Relaxed structures from a DFT study of Zn on Al's site next to Zn on Al's site in AlN (P63mc)

They can include metastable forms and reference structures, such as a clean host or a free molecule. Learned potentials proposed many of the starting structures, and made any amorphous part.

A periodic cell (Al148N150Zn2, charge +1, net moment 3 μB), relaxed in HSE06:
300
Lattice="15.5237 0 0 -7.7618 13.4439 0 0 0 14.9044" pbc="T T T"
Al -0.003 7.146 -0.001
Al 3.107 7.146 -0.001
Al -1.556 9.822 0.005
Al 1.552 9.769 0.016
Al 4.66 9.823 0.005
Al -6.21 12.552 -0.001
Al -3.121 12.559 0.006
Al 6.225 12.559 0.005
N 0 1.792 1.896
N 3.104 1.792 1.896
N 6.201 1.804 1.896
N 9.314 1.817 1.897
N 12.427 1.805 1.896
N -1.547 4.483 1.897
N 1.552 4.476 1.896
N 4.651 4.483 1.897
N 7.757 4.489 1.896
N 10.871 4.489 1.896
N -3.103 7.167 1.897
N 0 7.161 1.898
N 3.104 7.161 1.898
N 6.207 7.167 1.897
N 9.314 7.173 1.896
N -1.553 9.845 1.902
N 1.552 9.829 1.904
N 4.657 9.845 1.901
N -4.656 9.86 1.897
N 7.76 9.86 1.897
N -6.21 12.55 1.896
N -3.113 12.55 1.899
N 6.217 12.55 1.899
N -0.009 12.547 2.056
N 3.113 12.547 2.056
Al 1.552 0.898 2.484
Al 4.652 0.902 2.486
Al 13.976 0.902 2.486
Al 7.758 0.965 2.486
Al 10.869 0.965 2.486
Al 0.001 3.584 2.484
Al 3.103 3.584 2.484
Al 6.203 3.6 2.484
Al 9.314 3.614 2.485
Al 12.425 3.6 2.484
Al -1.554 6.27 2.486
Al 1.552 6.264 2.486
Al 4.658 6.27 2.486
Al 7.762 6.279 2.484
Al 10.866 6.279 2.484
Al -0.009 8.939 2.496
Al 3.113 8.939 2.496
Al -3.114 8.952 2.486
Al 6.218 8.952 2.486
Al 9.314 8.963 2.482
Al -4.668 11.65 2.485
Al -1.612 11.616 2.494
Al 1.552 11.583 2.505
Al 4.716 11.616 2.494
Al 7.771 11.65 2.485
N 1.552 0.895 4.381
N 4.656 0.895 4.382
N 7.761 0.895 4.379
N 10.866 0.895 4.379
N 13.971 0.895 4.381
N -0.001 3.583 4.381
N 3.105 3.583 4.381
N 6.21 3.586 4.38
N 9.314 3.588 4.381
N 12.418 3.586 4.38
N -1.554 6.273 4.382
N 1.552 6.271 4.382
N 4.658 6.273 4.382
N 7.762 6.276 4.38
N 10.866 6.276 4.38
N -3.106 8.962 4.382
N -0.001 8.958 4.388
N 3.105 8.958 4.388
N 6.21 8.962 4.382
N 9.314 8.964 4.38
N -1.554 11.649 4.385
N 1.552 11.644 4.388
N 4.658 11.649 4.385
N -4.658 11.651 4.381
N 7.761 11.651 4.381
Al 0.002 1.793 4.969
Al 3.102 1.793 4.969
Al 6.2 1.798 4.97
Al 9.314 1.802 4.971
Al 12.428 1.798 4.97
Al -1.551 4.481 4.969
Al 1.552 4.478 4.969
Al 4.655 4.481 4.969
Al 7.76 4.486 4.968
Al 10.868 4.486 4.968
Al -3.106 7.168 4.97
Al -0.001 7.161 4.972
Al 3.105 7.161 4.972
Al 6.21 7.168 4.97
Al 9.314 7.172 4.968
Al -1.555 9.848 4.976
Al 1.552 9.84 4.982
Al 4.659 9.848 4.976
Al -4.659 9.858 4.97
Al 7.763 9.858 4.97
Al -6.21 12.548 4.97
Al -0.007 12.549 4.975
Al 3.11 12.549 4.975
Al -3.114 12.551 4.973
Al 6.217 12.551 4.973
N -0.001 1.791 6.865
N 3.105 1.791 6.865
N 6.211 1.791 6.864
N 9.314 1.792 6.863
N 12.417 1.791 6.864
N -1.553 4.48 6.864
N 1.552 4.479 6.865
N 4.656 4.48 6.864
N 7.761 4.483 6.863
N 10.867 4.483 6.863
N -3.105 7.171 6.865
N 0 7.168 6.866
N 3.104 7.168 6.866
N 6.208 7.171 6.865
N 9.314 7.172 6.864
N -4.658 9.86 6.865
N -1.553 9.86 6.868
N 1.552 9.859 6.872
N 4.657 9.86 6.868
N 7.761 9.86 6.865
N -6.21 12.547 6.866
N -3.103 12.547 6.867
N 0.001 12.547 6.866
N 3.103 12.547 6.866
N 6.207 12.547 6.867
Al 9.314 3.591 7.449
Al 1.552 0.896 7.453
Al 4.655 0.897 7.452
Al 7.76 0.898 7.454
Al 10.867 0.898 7.454
Al 13.972 0.897 7.452
Al 0 3.584 7.452
Al 3.104 3.584 7.452
Al 6.209 3.588 7.45
Al 12.418 3.588 7.45
Al -1.554 6.272 7.452
Al 1.552 6.27 7.452
Al 4.658 6.272 7.452
Al 7.762 6.276 7.451
Al 10.866 6.276 7.451
Al -3.108 8.961 7.453
Al -0.003 8.957 7.452
Al 3.107 8.957 7.452
Al 6.212 8.961 7.453
Al 9.314 8.963 7.453
Al -4.659 11.65 7.454
Al -1.554 11.65 7.457
Al 1.552 11.651 7.46
Al 4.658 11.65 7.457
Al 7.763 11.65 7.454
N 1.552 0.896 9.35
N 4.658 0.896 9.349
N 13.97 0.896 9.349
N -0.001 3.583 9.348
N 3.105 3.583 9.348
N 6.21 3.586 9.346
N 9.314 3.59 9.343
N 12.418 3.586 9.346
N -1.554 6.273 9.347
N 1.552 6.271 9.348
N 4.657 6.273 9.347
N 7.762 6.276 9.347
N 10.866 6.276 9.347
N -3.105 8.963 9.349
N -0.002 8.959 9.346
N 3.106 8.959 9.346
N 6.209 8.963 9.349
N 9.314 8.965 9.349
N 7.762 0.898 9.35
N 10.866 0.898 9.35
N -4.657 11.652 9.351
N -1.55 11.652 9.355
N 1.552 11.652 9.361
N 4.654 11.652 9.355
N 7.761 11.652 9.351
Al 0 1.793 9.935
Al 3.104 1.793 9.935
Al 6.206 1.798 9.932
Al 9.314 1.802 9.928
Al 12.421 1.798 9.932
Al -1.552 4.481 9.933
Al 1.552 4.478 9.934
Al 4.656 4.481 9.933
Al 7.761 4.485 9.932
Al 10.867 4.485 9.932
Al -3.105 7.169 9.933
Al -0.001 7.164 9.933
Al 3.105 7.164 9.933
Al 6.209 7.169 9.933
Al 9.314 7.172 9.934
Al 1.552 9.847 9.923
Al -4.658 9.859 9.936
Al -1.553 9.854 9.932
Al 4.657 9.854 9.931
Al 7.762 9.859 9.936
Al -6.21 12.548 9.935
Al -3.107 12.549 9.934
Al 6.211 12.549 9.934
Al -0.003 12.553 9.936
Al 3.107 12.553 9.937
N -0.001 1.791 11.833
N 3.105 1.791 11.833
N 6.204 1.8 11.828
N 9.314 1.81 11.819
N 12.424 1.8 11.828
N -1.55 4.482 11.829
N 1.552 4.477 11.831
N 4.654 4.482 11.829
N 7.759 4.488 11.829
N 10.869 4.488 11.829
N -3.103 7.171 11.83
N 0.001 7.163 11.83
N 3.103 7.163 11.83
N 6.207 7.171 11.83
N 9.314 7.174 11.831
N 1.552 9.841 11.818
N -4.656 9.86 11.834
N -1.549 9.853 11.83
N 4.652 9.853 11.83
N 7.759 9.86 11.834
N -6.21 12.547 11.833
N -3.104 12.549 11.834
N 6.208 12.549 11.834
N 0 12.557 11.849
N 3.104 12.557 11.849
Al 1.552 0.896 12.417
Al 4.657 0.9 12.417
Al 7.764 0.927 12.411
Al 10.864 0.927 12.411
Al 13.97 0.9 12.417
Al -0.001 3.584 12.416
Al 3.104 3.584 12.416
Al 6.207 3.595 12.417
Al 9.314 3.604 12.417
Al 12.421 3.595 12.417
Al -1.554 6.271 12.415
Al 1.552 6.266 12.415
Al 4.657 6.271 12.415
Al 7.761 6.28 12.416
Al 10.867 6.28 12.416
Al -0.002 8.949 12.413
Al 3.105 8.949 12.413
Al -3.106 8.959 12.418
Al 6.21 8.959 12.418
Al 9.314 8.965 12.418
Al -1.556 11.643 12.403
Al 1.552 11.631 12.364
Al 4.66 11.643 12.403
Al -4.658 11.651 12.417
Al 7.762 11.651 12.417
N 1.552 0.896 14.317
N 4.66 0.9 14.319
N 13.967 0.9 14.319
N 7.767 1.032 14.301
N 10.861 1.032 14.301
N 0 3.583 14.315
N 3.104 3.583 14.315
N 6.199 3.612 14.315
N 9.314 3.64 14.313
N 12.429 3.612 14.315
N -1.554 6.273 14.314
N 1.552 6.264 14.316
N 4.657 6.273 14.314
N 7.761 6.287 14.314
N 10.867 6.287 14.314
N -0.007 8.935 14.316
N 3.111 8.935 14.316
N -3.11 8.953 14.316
N 6.214 8.953 14.316
N 9.314 8.968 14.317
N 1.552 11.522 14.285
N -1.619 11.59 14.308
N 4.723 11.59 14.308
N -4.66 11.652 14.316
N 7.764 11.652 14.316
Zn -0.022 12.623 14.806
Zn 3.125 12.623 14.805
Al 0.002 1.795 14.901
Al 3.102 1.795 14.901
Al 6.195 1.829 14.9
Al 12.432 1.829 14.9
Al 9.314 1.865 14.901
Al -1.545 4.487 14.902
Al 1.552 4.473 14.902
Al 4.649 4.487 14.902
Al 7.755 4.503 14.899
Al 10.873 4.503 14.899
Al -3.106 7.166 14.902
Al 6.21 7.166 14.901
Al 9.314 7.176 14.9
Al -4.657 9.857 14.901
Al 7.761 9.857 14.901

A periodic cell (Al148N150Zn2, net moment 2 μB), relaxed in HSE06:
300
Lattice="15.5237 0 0 -7.7618 13.4439 0 0 0 14.9044" pbc="T T T"
Al 0 1.793 0
Al 3.104 1.793 0
Al 6.209 1.79 0.001
Al 9.313 1.789 0.001
Al 12.419 1.791 0.001
Al -1.551 4.481 0
Al 1.552 4.481 0
Al 4.655 4.481 0
Al 7.762 4.476 0.006
Al 10.868 4.475 0.002
Al -3.098 7.174 0.001
Al 0.001 7.171 0
Al 3.102 7.172 0.001
Al 6.204 7.173 0.006
Al 9.314 7.17 -0.001
Al -4.651 9.863 0.001
Al -1.551 9.861 0
Al 1.551 9.86 0.001
Al 4.653 9.861 0.001
Al 7.756 9.864 0.002
Al -3.104 12.549 0
Al 0 12.547 0.001
Al 3.103 12.547 0.001
Al 6.208 12.55 0.001
Al -6.21 12.55 0
N 0 1.793 1.897
N 3.104 1.794 1.896
N 6.21 1.793 1.896
N 9.314 1.792 1.895
N 12.419 1.793 1.896
N -1.552 4.481 1.895
N 1.552 4.481 1.896
N 4.657 4.482 1.895
N 7.762 4.485 1.9
N 10.867 4.482 1.894
N -3.105 7.171 1.895
N 0 7.171 1.896
N 3.105 7.171 1.896
N 6.212 7.169 1.9
N 9.313 7.17 1.895
N -4.657 9.86 1.894
N -1.553 9.859 1.896
N 1.552 9.859 1.898
N 4.656 9.859 1.896
N 7.762 9.86 1.895
N -6.21 12.549 1.895
N -3.104 12.548 1.896
N 0 12.548 1.898
N 3.104 12.548 1.897
N 6.209 12.548 1.896
Al 1.552 0.897 2.484
Al 4.657 0.897 2.484
Al 7.762 0.897 2.486
Al 10.866 0.896 2.484
Al 13.971 0.897 2.484
Al 0 3.585 2.484
Al 3.104 3.585 2.485
Al 6.208 3.585 2.485
Al 9.315 3.584 2.484
Al 12.42 3.585 2.484
Al -1.551 6.273 2.483
Al 1.552 6.274 2.484
Al 4.656 6.273 2.486
Al 7.763 6.275 2.502
Al 10.867 6.274 2.485
Al -3.104 8.963 2.484
Al 0 8.963 2.484
Al 3.104 8.963 2.486
Al 6.208 8.965 2.484
Al 9.314 8.964 2.485
Al -4.658 11.654 2.483
Al -1.553 11.652 2.484
Al 1.552 11.652 2.485
Al 4.656 11.652 2.484
Al 7.762 11.654 2.484
N 1.552 0.897 4.381
N 4.655 0.896 4.378
N 7.762 0.896 4.382
N 10.868 0.895 4.379
N 13.972 0.897 4.379
N 0 3.585 4.381
N 3.104 3.585 4.382
N 6.205 3.583 4.378
N 9.318 3.581 4.375
N 12.421 3.584 4.379
N -1.549 6.272 4.377
N 1.551 6.273 4.378
N 4.652 6.272 4.378
N 7.765 6.276 4.406
N 10.872 6.272 4.378
N -3.104 8.963 4.379
N 0 8.963 4.38
N 3.104 8.963 4.382
N 6.208 8.969 4.375
N 9.315 8.969 4.378
N -4.657 11.656 4.377
N -1.553 11.652 4.38
N 1.552 11.652 4.381
N 4.656 11.654 4.379
N 7.762 11.655 4.379
Al 0 1.793 4.967
Al 3.104 1.793 4.968
Al 6.207 1.791 4.97
Al 9.316 1.79 4.971
Al 12.419 1.792 4.967
Al -1.552 4.481 4.968
Al 1.552 4.482 4.968
Al 4.657 4.482 4.97
Al 7.763 4.467 4.978
Al 10.868 4.479 4.966
Al -3.099 7.17 4.967
Al 0 7.17 4.967
Al 3.101 7.17 4.97
Al 6.197 7.179 4.978
Al 9.331 7.181 4.986
Al -4.655 9.865 4.967
Al -1.552 9.86 4.969
Al 1.552 9.859 4.969
Al 4.655 9.862 4.971
Al 7.759 9.862 4.966
Al -6.21 12.549 4.968
Al -3.105 12.549 4.967
Al -0.001 12.548 4.969
Al 3.104 12.548 4.967
Al 6.208 12.549 4.967
N -0.001 1.793 6.865
N 3.102 1.792 6.866
N 6.199 1.773 6.864
N 9.324 1.773 6.866
N 12.421 1.789 6.863
N 7.762 4.364 6.858
N -1.55 4.48 6.866
N 1.55 4.48 6.866
N 4.652 4.479 6.869
N 10.872 4.47 6.86
N -3.075 7.173 6.86
N 0.002 7.171 6.862
N 3.082 7.172 6.864
N 6.108 7.23 6.858
N 9.425 7.235 6.872
N -4.64 9.884 6.86
N -1.55 9.861 6.866
N 1.549 9.861 6.865
N 4.644 9.878 6.866
N 7.754 9.87 6.86
N -3.103 12.55 6.862
N -0.001 12.545 6.865
N 3.103 12.547 6.864
N -6.21 12.551 6.866
N 6.207 12.552 6.863
Zn 7.763 6.275 7.325
Al 7.761 0.894 7.448
Al 10.905 6.265 7.447
Al -3.104 8.964 7.448
Al 0 8.962 7.45
Al 3.102 8.964 7.448
Al 9.325 9.001 7.447
Al -1.553 11.652 7.45
Al 1.551 11.652 7.449
Al 1.55 0.898 7.452
Al 4.652 0.891 7.451
Al 10.871 0.89 7.451
Al 13.972 0.897 7.451
Al 0 3.583 7.452
Al 3.101 3.584 7.451
Al 6.199 3.565 7.451
Al 9.323 3.566 7.451
Al 12.423 3.579 7.452
Al -1.541 6.273 7.454
Al 1.545 6.273 7.451
Al 4.635 6.276 7.451
Al 6.197 8.981 7.451
Al -4.653 11.663 7.454
Al 4.653 11.66 7.451
Al 7.758 11.658 7.452
N 4.65 0.892 9.35
N 13.972 0.897 9.349
N 10.978 6.204 9.336
N 1.545 6.271 9.35
N 0 8.963 9.35
N 9.308 9.095 9.336
N -1.553 11.652 9.35
N 1.551 11.651 9.349
N 1.55 0.899 9.35
N 7.76 0.891 9.35
N 10.87 0.89 9.351
N 0.001 3.582 9.35
N 3.099 3.582 9.351
N 6.187 3.554 9.352
N 9.322 3.567 9.354
N 12.431 3.564 9.35
N -1.53 6.271 9.352
N 4.619 6.27 9.352
N -3.104 8.963 9.351
N 3.099 8.965 9.35
N 6.197 8.979 9.354
N -4.649 11.673 9.352
N 4.653 11.659 9.351
N 7.749 11.674 9.35
N 7.647 6.208 9.518
Zn 9.351 7.192 9.725
Al -0.001 1.792 9.935
Al 3.102 1.791 9.934
Al 6.2 1.772 9.935
Al 9.318 1.776 9.935
Al 12.423 1.783 9.936
Al 7.748 4.394 9.936
Al -1.551 4.479 9.932
Al 1.549 4.48 9.934
Al 4.649 4.477 9.933
Al 10.881 4.457 9.935
Al -3.081 7.168 9.933
Al 0.004 7.172 9.937
Al 3.082 7.173 9.935
Al 6.127 7.202 9.936
Al -4.648 9.881 9.933
Al -1.552 9.86 9.933
Al 1.548 9.861 9.934
Al 4.644 9.871 9.935
Al 7.748 9.884 9.935
Al -0.001 12.544 9.934
Al 3.101 12.546 9.937
Al -6.211 12.551 9.932
Al -3.102 12.551 9.937
Al 6.203 12.556 9.936
N -0.001 1.792 11.834
N 3.104 1.792 11.834
N 6.208 1.786 11.835
N 9.314 1.788 11.835
N 12.419 1.787 11.836
N -1.552 4.481 11.834
N 1.551 4.482 11.834
N 4.655 4.481 11.835
N 7.759 4.466 11.835
N 10.872 4.467 11.837
N -3.091 7.173 11.835
N 0.004 7.173 11.836
N 3.098 7.173 11.835
N 6.194 7.176 11.835
N -4.648 9.87 11.835
N -1.551 9.86 11.833
N 1.551 9.861 11.833
N 4.652 9.862 11.835
N 7.752 9.871 11.837
N -6.21 12.55 11.834
N 0 12.546 11.833
N 3.102 12.546 11.835
N -3.101 12.55 11.836
N 6.204 12.551 11.836
N 9.317 7.172 12.015
Al 1.551 0.898 12.419
Al 4.655 0.895 12.422
Al 7.761 0.892 12.421
Al 10.867 0.893 12.421
Al 13.971 0.897 12.422
Al 0.001 3.584 12.419
Al 3.101 3.583 12.419
Al 6.197 3.572 12.422
Al 9.321 3.576 12.424
Al 12.427 3.574 12.42
Al 7.709 6.244 12.421
Al 10.922 6.242 12.42
Al -1.541 6.272 12.42
Al 1.55 6.273 12.422
Al 4.639 6.27 12.422
Al -3.1 8.966 12.42
Al 0 8.965 12.42
Al 3.1 8.965 12.421
Al 6.204 8.974 12.424
Al 9.314 9.027 12.42
Al -4.653 11.663 12.42
Al -1.551 11.652 12.42
Al 1.551 11.651 12.421
Al 4.654 11.654 12.421
Al 7.756 11.665 12.42
N 1.552 0.898 14.317
N 4.656 0.897 14.319
N 7.761 0.896 14.318
N 10.866 0.896 14.318
N 13.972 0.897 14.319
N 0 3.585 14.317
N 3.104 3.585 14.316
N 6.209 3.585 14.317
N 9.313 3.584 14.319
N 12.42 3.584 14.317
N -1.551 6.273 14.317
N 1.552 6.273 14.319
N 4.657 6.275 14.317
N 7.758 6.272 14.314
N 10.869 6.273 14.317
N -3.104 8.964 14.317
N 0 8.963 14.318
N 3.103 8.963 14.318
N 6.208 8.963 14.319
N 9.314 8.966 14.317
N -4.657 11.654 14.317
N -1.552 11.652 14.318
N 1.551 11.651 14.318
N 4.656 11.652 14.318
N 7.761 11.654 14.317

A periodic cell (Al148N150Zn2, charge -1, net moment 1 μB), relaxed in HSE06:
300
Lattice="15.5237 0 0 -7.7618 13.4439 0 0 0 14.9044" pbc="T T T"
Al -0.001 1.793 0
Al 3.103 1.792 0.001
Al 6.207 1.789 0.004
Al 9.313 1.791 0.001
Al 12.418 1.792 -0.001
Al 1.551 4.481 0.001
Al 4.654 4.48 0.004
Al 7.758 4.478 0.004
Al 3.101 7.171 0.004
Al 6.204 7.169 0.004
Al 1.55 9.859 0.002
Al 4.655 9.859 0.001
Al -0.002 12.547 0.002
Al 3.103 12.547 0.002
Al 6.209 12.548 -0.001
N 0 1.793 1.897
N 3.104 1.793 1.898
N 6.209 1.791 1.899
N 9.314 1.79 1.897
N 12.419 1.792 1.896
N -1.551 4.481 1.894
N 1.552 4.481 1.898
N 4.656 4.481 1.899
N 7.761 4.48 1.9
N 10.868 4.477 1.892
N -3.1 7.172 1.889
N 0.001 7.171 1.895
N 3.103 7.171 1.899
N 6.207 7.171 1.9
N 9.313 7.17 1.883
N -4.654 9.862 1.889
N -1.55 9.86 1.894
N 1.552 9.86 1.899
N 4.654 9.86 1.897
N 7.759 9.863 1.892
N -6.21 12.55 1.893
N -3.104 12.549 1.895
N 0 12.548 1.899
N 3.104 12.548 1.898
N 6.208 12.549 1.896
Al 1.552 0.896 2.485
Al 4.657 0.897 2.486
Al 7.762 0.897 2.488
Al 10.866 0.897 2.485
Al 13.971 0.897 2.484
Al -0.001 3.586 2.485
Al 3.105 3.586 2.488
Al 6.21 3.586 2.488
Al 9.315 3.585 2.483
Al 12.419 3.586 2.482
Al -1.552 6.274 2.48
Al 1.552 6.274 2.486
Al 4.658 6.274 2.488
Al 7.764 6.276 2.489
Al 10.867 6.274 2.47
Al -3.105 8.963 2.478
Al -0.001 8.963 2.484
Al 3.105 8.963 2.488
Al 6.209 8.964 2.483
Al 9.314 8.963 2.47
Al -4.657 11.652 2.48
Al -1.553 11.651 2.484
Al 1.552 11.652 2.486
Al 4.657 11.652 2.485
Al 7.762 11.652 2.482
N 1.553 0.898 4.382
N 4.657 0.898 4.381
N 7.763 0.898 4.384
N 10.868 0.896 4.38
N 13.973 0.897 4.38
N 0.002 3.585 4.382
N 3.105 3.586 4.385
N 6.207 3.585 4.38
N 9.319 3.582 4.372
N 12.424 3.583 4.377
N -1.545 6.272 4.373
N 1.554 6.274 4.381
N 4.656 6.273 4.38
N 7.768 6.278 4.387
N 10.879 6.27 4.358
N -3.101 8.965 4.371
N 0.002 8.964 4.38
N 3.106 8.964 4.384
N 6.209 8.969 4.372
N 9.317 8.976 4.358
N -4.655 11.659 4.373
N -1.551 11.653 4.38
N 1.553 11.652 4.383
N 4.657 11.654 4.38
N 7.763 11.657 4.377
Al 0 1.793 4.969
Al 3.106 1.794 4.97
Al 6.21 1.796 4.974
Al 9.317 1.796 4.973
Al 12.42 1.794 4.968
Al -1.552 4.483 4.968
Al 1.553 4.482 4.97
Al 4.661 4.484 4.974
Al 7.767 4.479 4.982
Al 10.868 4.484 4.962
Al -3.101 7.171 4.961
Al 0.001 7.17 4.968
Al 3.107 7.17 4.974
Al 6.21 7.176 4.982
Al 9.335 7.183 4.968
Al -4.655 9.863 4.961
Al -1.553 9.859 4.968
Al 1.554 9.859 4.971
Al 4.661 9.86 4.973
Al 7.764 9.859 4.962
Al -6.208 12.548 4.968
Al -3.105 12.549 4.968
Al 0 12.549 4.971
Al 3.106 12.549 4.97
Al 6.211 12.548 4.968
N -3.069 7.176 6.848
N 9.438 7.242 6.822
N -4.634 9.888 6.848
N 0.001 1.793 6.866
N 3.103 1.793 6.868
N 6.202 1.779 6.868
N 9.325 1.777 6.869
N 12.423 1.791 6.865
N 7.766 4.377 6.855
N -1.548 4.481 6.866
N 1.552 4.48 6.868
N 4.656 4.481 6.872
N 10.873 4.473 6.851
N 0.006 7.172 6.863
N 3.089 7.171 6.868
N 6.121 7.227 6.855
N -1.546 9.863 6.864
N 1.553 9.861 6.867
N 4.648 9.877 6.869
N 7.757 9.869 6.851
N 0.001 12.547 6.867
N 3.105 12.548 6.866
N -6.209 12.552 6.866
N -3.101 12.553 6.863
N 6.209 12.553 6.865
Zn 7.805 6.299 7.396
Al 10.893 6.279 7.446
Al -3.106 8.963 7.443
Al 9.332 8.984 7.446
Al 1.552 0.897 7.454
Al 4.655 0.894 7.454
Al 7.763 0.899 7.451
Al 10.872 0.893 7.453
Al 13.973 0.897 7.453
Al 0 3.585 7.454
Al 3.106 3.586 7.455
Al 6.212 3.578 7.456
Al 9.322 3.578 7.454
Al 12.418 3.586 7.453
Al -1.545 6.276 7.454
Al 1.549 6.274 7.454
Al 4.652 6.28 7.456
Al 0.001 8.963 7.451
Al 3.107 8.963 7.451
Al 6.207 8.973 7.453
Al -4.652 11.658 7.453
Al -1.552 11.653 7.451
Al 1.553 11.652 7.452
Al 4.657 11.658 7.453
Al 7.762 11.651 7.453
N 10.975 6.21 9.307
N -3.102 8.965 9.345
N 9.313 9.089 9.306
N 1.551 0.899 9.352
N 4.654 0.894 9.353
N 7.762 0.893 9.353
N 10.87 0.89 9.353
N 13.972 0.897 9.351
N 0.002 3.583 9.352
N 3.102 3.584 9.354
N 6.194 3.561 9.357
N 9.32 3.571 9.358
N 12.43 3.565 9.35
N -1.529 6.273 9.351
N 1.549 6.272 9.353
N 4.628 6.273 9.357
N 0.001 8.964 9.351
N 3.101 8.965 9.353
N 6.2 8.975 9.357
N -4.646 11.673 9.351
N -1.551 11.653 9.351
N 1.552 11.652 9.351
N 4.653 11.658 9.353
N 7.749 11.672 9.35
N 7.651 6.21 9.482
Al -0.001 1.792 9.936
Al 3.103 1.792 9.936
Al 6.204 1.78 9.939
Al 9.319 1.785 9.937
Al 12.422 1.788 9.937
Al -1.554 4.481 9.931
Al 1.551 4.481 9.936
Al 4.656 4.481 9.939
Al 10.878 4.48 9.929
Al -3.098 7.162 9.925
Al 0.003 7.172 9.938
Al 3.09 7.172 9.939
Zn 9.361 7.197 9.912
Al -4.662 9.87 9.925
Al -1.556 9.857 9.932
Al 1.55 9.86 9.936
Al 4.653 9.867 9.937
Al 7.766 9.87 9.929
Al -6.211 12.547 9.931
Al -3.103 12.55 9.938
Al 0 12.546 9.936
Al 3.103 12.547 9.938
Al 6.206 12.553 9.937
Al 7.754 4.419 9.957
Al 6.151 7.195 9.957
N -0.001 1.792 11.835
N 3.103 1.791 11.836
N 6.206 1.785 11.839
N 9.313 1.786 11.838
N 12.418 1.788 11.837
N -1.553 4.48 11.833
N 1.55 4.481 11.836
N 4.653 4.479 11.84
N 10.867 4.473 11.836
N -3.106 7.168 11.832
N -0.001 7.171 11.837
N 3.096 7.171 11.839
N -4.66 9.86 11.832
N -1.554 9.858 11.833
N 1.549 9.86 11.835
N 4.651 9.862 11.838
N 7.754 9.864 11.836
N -6.211 12.549 11.833
N -3.105 12.547 11.837
N -0.001 12.545 11.835
N 3.102 12.546 11.837
N 6.205 12.55 11.837
N 7.755 4.461 11.853
N 6.188 7.175 11.853
N 9.293 7.158 11.945
Al 1.551 0.895 12.419
Al 4.654 0.892 12.423
Al 7.76 0.893 12.422
Al 10.866 0.894 12.422
Al 13.97 0.896 12.421
Al -0.003 3.585 12.419
Al 3.101 3.583 12.421
Al 6.201 3.576 12.428
Al 9.317 3.581 12.424
Al 12.418 3.584 12.417
Al -1.557 6.274 12.415
Al 1.547 6.273 12.423
Al 4.645 6.272 12.428
Al 7.745 6.265 12.425
Al 10.861 6.268 12.415
Al -3.112 8.959 12.412
Al -0.004 8.963 12.419
Al 3.101 8.964 12.422
Al 6.207 8.968 12.424
Al 9.306 8.962 12.415
Al -4.66 11.648 12.415
Al -1.554 11.649 12.419
Al 1.55 11.651 12.421
Al 4.655 11.653 12.422
Al 7.759 11.652 12.417
N 1.551 0.897 14.317
N 4.655 0.895 14.32
N 7.76 0.894 14.32
N 10.866 0.895 14.32
N 13.971 0.897 14.319
N 0 3.584 14.317
N 3.102 3.584 14.319
N 6.203 3.579 14.324
N 9.313 3.581 14.322
N 12.42 3.582 14.316
N -1.551 6.273 14.315
N 1.55 6.273 14.32
N 4.648 6.272 14.324
N 7.744 6.264 14.329
N 10.872 6.267 14.322
N -3.105 8.963 14.313
N -0.001 8.963 14.318
N 3.102 8.963 14.32
N 6.205 8.964 14.322
N 9.311 8.972 14.322
N -4.658 11.654 14.315
N -1.553 11.651 14.318
N 1.551 11.651 14.32
N 4.655 11.652 14.32
N 7.759 11.655 14.316
Al -1.554 4.481 14.901
Al 10.867 4.479 14.902
Al -3.105 7.17 14.898
Al -0.002 7.17 14.903
Al 9.308 7.167 14.881
Al -4.658 9.859 14.898
Al -1.555 9.858 14.901
Al 7.76 9.861 14.902
Al -6.211 12.547 14.901
Al -3.106 12.546 14.903
